Calculated properties

We ran r2SCAN molecular dynamics on the recoil ejection of SiH from the surface of H-terminated Si(110) (one H per surface Si atom) (kick along the outward normal to the group SiH as a whole, which has 3 Si-Si bonds to the surface and whose Si lies 1.22 Å below the highest atom, 1.25 nm² cell at 0 K, one trajectory after a recoil of 10.53 eV) and found that its increase in potential energy at t = 76.14 fs is 8.43 eV and its increase in potential energy at t = 98.74 fs is 8.49 eV.